compound	space group	system	theory	remark	result
amorphous In-Ga-Zn oxide (In:Ga:Zn = 1:1:2)	-	O atom (bonded to 1 Ga and 3 Zn; 2.84 Å from the defect) at an O vacancy holding one H (charge -1; as H on metal; the missing O was bonded to 1 In and 2 Zn; nearest metals Zn at 1.6 Å, Zn at 1.9 Å, In at 2.0 Å, Zn at 3.0 Å and Zn at 3.1 Å)	LAK on r2SCAN geometries	such values missed their lab check; a learned potential made the glass; it may ionize in a larger cell; metals trap two of the electrons, and in HSE06 such forms are almost never as stable as charge +1; the sign means little, as η is near 1	electric quadrupole coupling constant C_Q of the O-17 nucleus 1.98 MHz
bilayer of α-In2Se3-type In2S3 (fourfold side down) in AbBcA CbBaC stacking	-	bottom-up stacking notation, uppercase anions	rev-vdW-DF2 with spin-orbit coupling	not checked against measurements; rough, as the gap is nearly or fully closed; a layer's own planes slip at some shifts, so it may keep its form only by symmetry	valence band edge relative to the vacuum level above the top surface (at 0.29 of the distance from Γ to M) -7.187 eV; fraction of the VBM state localized on layer 1 from the bottom 0.00 %; fraction of the VBM state localized on layer 2 from the bottom 100 %; conduction band minimum at Γ relative to the top vacuum level -7.183 eV; fraction of the CBM probability density in layer 1 from the bottom 91 %; fraction of the CBM probability density in layer 2 from the bottom 9 %
bare monoclinic HfO2(-111)	-	ordered monolayer of the phosphonic acid C11H25O3P (R-PO(OH)2 → RPO3H* + H*, R = undecyl, H* on a surface anion), 2.29 molecules per nm², 1 per cell	r2SCAN+rVV10 on rev-vdW-DF2 geometries	this kind of calculation missed its lab check; such changes were mostly too negative; protons moved, so the layer isn't quite the equation's product	coating-induced vacuum level shift without band bending -1.32 eV
HCOOH(ads) on clean Rh(111)	-	adsorbed without dissociation, 1.01/nm²	vdW-DF2	the same calculation in r2SCAN+rVV10 missed its lab check; at best metastable, as a reacted form is lower in r2SCAN+rVV10	energy of adsorption, negative when adsorption is favorable -0.52 eV
wurtzite AlN	P63mc	Cd on Al's site, charge -1, no free-carrier scattering, 1e20 defects/cm³	PBEsol (partly with r2SCAN force constants) + T-matrix and Boltzmann transport	the same calculation in r2SCAN missed its lab check on dopants that give free carriers; the defect's scattering is probably a little low; from a small supercell, whose images affect the defect strongly	average rate of phonon scattering by defects at 2 THz 4.3 ns⁻¹; average rate of phonon scattering by defects at 3 THz 290 ns⁻¹; average rate of phonon scattering by defects at 4 THz 170 ns⁻¹; average rate of phonon scattering by defects at 6 THz 59 ns⁻¹; average rate of phonon scattering by defects at 8 THz 92 ns⁻¹; average rate of phonon scattering by defects at 12 THz 93 ns⁻¹
bare TiN(100)	-	MoO2Cl2 adsorbed on a full inhibitor layer of ethanol (bound by EtOH → C2H5O* + ½ H2; 6.7 per nm²), 1.78 nm² cell	transition-state theory on rev-vdW-DF2//r2SCAN+rVV10	not checked against measurements; its electronic state is in doubt; the adsorbed precursor is ionized, so this holds only at about one per cell; with estimated vibrations	log10 of the molecular desorption rate constant in s⁻¹ at 250 °C 12.4
Si(110) surface with each topmost Si atom bonded to one H atom	-	etch step (*Si)(*SiH)2SiF + F2(g) → (*Si)(*SiH)SiF2 + *SiHF (F2 breaking the Si-Si chain bond), cell area 1.25 nm²	HSE06-D3(BJ)//r2SCAN+rVV10 with a ωB97M-V cluster correction	not checked against measurements; the molecule's second half may instead land elsewhere or escape	relative energy of the product (separated reactants = 0) -7.20 eV
a-Si3N4 surface bearing 4.3 NH2 groups and 4.3 NH groups per nm²	-	MoCl5 adsorbed on a full inhibitor layer of hexafluoroacetylacetone (enol) (bound by Hhfac + NH2* → C5HO2F6* + NH3; 1.7 per nm²), surface cell area 1.16 nm²	transition-state theory on r2SCAN+rVV10	not checked against measurements; one patch of a glass that a learned potential made; the slab has a lower form; with estimated vibrations	Arrhenius activation energy Ea,des for desorption of the intact molecule, T = 400 °C 0.51 eV; log10 of the pre-exponential factor for molecular desorption in s⁻¹ at 400 °C 16.5; log10 of the molecular desorption rate constant in s⁻¹ at 250 °C 11.6; log10 of the molecular desorption rate constant in s⁻¹ at 400 °C 12.7
wurtzite ZnO	-	antimony atom occupying a zinc lattice site, charge +2, spin 1/2, about C3v symmetry, nucleus: O with 1 Sb at 1.99 Å and 3 Zn at 2.09 Å, 1.99 Å from the atom with the most spin	r2SCAN on HSE06 geometries	this charge is never the stable one	nuclear quadrupole coupling constant of ¹⁷O -3.85 MHz; Voronoi spin population of the atom 0.114 electrons
amorphous InGaZnO4 (cooled at 270 K/ps)	-	O atom (bonded to 3 In and 1 Zn; to 2 In and 2 Zn without the defect; 3.78 Å from the defect) at an O vacancy (charge +2; the missing O was bonded to 1 In, 1 Ga and 2 Zn; nearest metals Zn at 1.6 Å, In at 2.3 Å, Zn at 2.3 Å, Ga at 2.7 Å and In at 3.4 Å)	DFT-r2SCAN	such values missed their lab check; a learned potential made the glass	electric quadrupole coupling constant C_Q of the O-17 nucleus 3.16 MHz; EFG asymmetry parameter η 0.87
bare Ru(0001) surface	-	reaction MoCl5 → MoCl5* (between the inhibitors) at a full inhibitor layer of butanal (bound by butanal → C4H7O* + ½ H2; 3.8 per nm²), surface cell area 1.57 nm², p = 10 Pa	transition-state theory on optB88-vdW//r2SCAN+rVV10	not checked against measurements; from a constrained structure, not a true saddle; the adsorbed precursor is ionized, so this holds only at about one per cell; the product can fall back, so it assumes a further step that takes 1 s; the top may be a constrained point on the way into the layer; with estimated vibrations	log10(r_net / s⁻¹) per site at 250 °C, competing reactions neglected 3.7; log10(r_net / s⁻¹) per site at 400 °C, competing reactions neglected -0.2; log10(r_net / s⁻¹) per site at 550 °C, competing reactions neglected -2.7
Al(MeCp) adsorbed on Al/Sc-terminated Al3Sc(111)	-	-	detailed balance with unit sticking on r2SCAN+rVV10//rev-vdW-DF2	the same calculation in rev-vdW-DF2 missed its lab check on binding energies	base-10 logarithm of the desorption rate constant in s⁻¹ at 200 °C -6.3; base-10 logarithm of the desorption rate constant in s⁻¹ at 300 °C -2.3; base-10 logarithm of the desorption rate constant in s⁻¹ at 400 °C 0.4
a-In–Ga–Zn–O with cation ratio In:Ga:Zn = 5:1:6	-	O atom (bonded to 1 In, 2 Ga and 1 Zn; to 2 Ga and 1 Zn without the defect; 3.98 Å from the defect) at an O vacancy holding two H (charge +2; as one H on metal and a hydroxyl; the missing O was bonded to 3 In; nearest metals In at 2.0 Å, In at 2.3 Å, In at 2.6 Å, In at 2.9 Å and In at 3.3 Å)	DFT-r2SCAN	not checked against measurements; a learned potential made the glass; without the cell's charged background, about 0.2 eV higher per unit of positive charge; with the core hole its sign may differ	initial-state O 1s binding energy relative to the average for oxygen in the defect-free film 0.69 eV; initial-state oxygen 1s core-electron binding energy minus that of the same atom without the defect 0.61 eV
a-In–Ga–Zn–O with cation ratio In:Ga:Zn = 5:1:3	-	O atom (neighbours In at 2.11 Å (which has 5 O), In at 2.15 Å (6 O), In at 2.31 Å (6 O)), quenched structure 1, no defects, broadening of 1 eV, energy axis shifted so the ZnO peak matches experiment	r2SCAN with half a core hole	such values missed their lab check; a learned potential made the glass	O K-edge XANES onset energy at σ = 0.25 Mb 531.15 eV; normalized first moment of the O K-edge XAS spectrum over 528–548 eV 537.92 eV; oxygen K-edge absorption peak energy (1st of 2 peaks) 533.4 eV; O K-edge NEXAFS peak energy (2nd peak out of 2) 536.1 eV
a-SiO2 slab with 4.1 surface OH per nm²	-	reaction O-H* + Ru(EtCp)2 → O-Ru(EtCp)* + EtCpH (Ru(EtCp)2 = bis(ethylcyclopentadienyl)ruthenium) at a full inhibitor layer of 1,3-dimethylimidazol-2-ylidene (bound by IMe + H* → C5H9N2*; 0.7 per nm²), surface cell area 1.45 nm²	ωB97M-V//r2SCAN+rVV10	not checked against measurements; one patch of a glass that a learned potential made; the slab has a lower form	apparent activation energy relative to the separated reactants 1.34 eV; ΔE‡ (from the adsorbed state) 2.39 eV; ΔE_rxn (separated reactants → adsorbed products) 0.31 eV; reaction energy to the fully separated products, referenced to the separated reactants 2.03 eV
reaction MoCl4(OH)(g) → MoCl3(OH)(g) + Cl(g)	-	-	ωB97M-V//ωB97X-D3(BJ)	not checked against measurements	bond strength (BDE, 0 K) 2.07 eV
electron-attachment-induced fragmentation of vapor-phase C2HF3 into C2F3⁻ and neutral H	-	parent molecule: trifluoroethylene	r2SCAN-D4//ωB97X-D3(BJ)	not checked against measurements	thermochemical threshold at 0 K 2.68 eV
free-standing 2H-WS2 monolayer with an adsorbed Zr atom	-	-	dielectric-dependent range-separated hybrid r2SCAN	the same atoms are lower as another defect; such values missed their lab check	trap level Et − Ev (1+/0) 1.81 eV; trap depth Ec − Et (1+/0) 1.12 eV; ε(+1/0) vs. vacuum -4.62 eV
gas-phase reaction CHI3 → CI3 + H	-	-	a collision-limit estimate on CCSD(T)//PBE0-D3(BJ)	not checked against measurements	log10 of an upper bound on the high-pressure rate constant in s⁻¹ at 200 °C -25.4; log10 of an upper bound on the high-pressure rate constant in s⁻¹ at 300 °C -18.0; log10 of an upper bound on the high-pressure rate constant in s⁻¹ at 400 °C -12.8
dissociation of adsorbed O3 into adsorbed O2 and O on Ir(211)	-	-	harmonic transition-state theory on optB88-vdW//rev-vdW-DF2	the same calculation in rev-vdW-DF2 missed its lab check on barriers; it probably has a faster way to split; no saddle, as the path falls straight to the products	lg(k_rev/s⁻¹) at 300 °C, site-normalised, unit coverages -12.1; log10 of the probability of reaction per surface impingement from the gas at 300 °C 0.0
the gas-phase dissociative electron attachment e⁻ + GeH3I → GeH3 + I⁻	-	-	ωB97M-V//ωB97X-D3(BJ)	not checked against measurements	thermochemical threshold at 0 K -0.18 eV
aqueous cleavage of the Si-N bond of Si(NH2)3-NH2 (a cluster model of silicon nitride) by NH2OH (by its O)	-	3 additional explicit water molecules, 1 M etchant, associative mechanism	ωB97M-V/SMD//B3LYP-D4	this method missed its lab check; ωB97M-V's Si-N barriers are far below those from measured etch rates	overall free-energy barrier ΔG‡ (25 °C, largest climb from the reactants or any earlier minimum) 63.3 kJ/mol; log10 of the Eyring rate constant per bond (s⁻¹) at 25 °C and 1 M etchant 1.7; log k2 (Eyring, per bond, k2 in M⁻¹ s⁻¹, 25 °C, infinite dilution) 1.7
bare W(110) surface	-	reaction MoCp2H2 → C10H11Mo* + H* (by C-H scission; MoCp2H2 = bis(cyclopentadienyl)dihydridomolybdenum) at a full inhibitor layer of (dimethylamino)trimethylsilane (bound by SiMe3(NMe2) → SiC5H14N* + ½ H2; 2.0 per nm²), surface cell area 1.48 nm²	optB88-vdW//r2SCAN+rVV10	not checked against measurements; other bonds change too; the inhibitors move aside, over an unknown barrier	ΔE_rxn (separated reactants → adsorbed products) -2.65 eV
zinc-blende InP	F-43m	N on P's site, neutral, 1e20 defects/cm³	r2SCAN + T-matrix and Boltzmann transport	this method missed its lab check	LTC at 300 K with a 20 nm boundary MFP 4.13 W m-1 K-1; LTC at 300 K with a 100 nm boundary MFP 10.2 W m-1 K-1; LTC at 300 K with a 1000 nm boundary MFP 23.9 W m-1 K-1